Compound	Space group	Theory	E$_{form}$ [eV/atom]
Ca$_{2}$In$_{9}$Sn	P4/mmm	r2SCAN	-0.24
Na$_{2}$LiInP$_{2}$	Ibam	r2SCAN	-0.59
Hf$_{2}$CoSi$_{2}$	C2/m	r2SCAN	-0.84
SrCaPdCu	Amm2	r2SCAN	-0.38